a-InGaZnO4 cooled at a rate of 270 × 10¹² K/s, O atom (bonded to 2 In and 1 Ga; 3.18 Å from the defect) at an O vacancy holding two H (charge 0; as two H on metals; the missing O was bonded to 3 Zn; nearest metals Zn at 1.6 Å, Zn at 2.1 Å, Zn at 2.3 Å, Zn at 3.1 Å and In at 3.7 Å); HSE06 on r2SCAN geometries (remark: such values missed their lab check; a learned potential made the glass); quadrupole coupling C_Q of ¹⁷O 4.51 MHz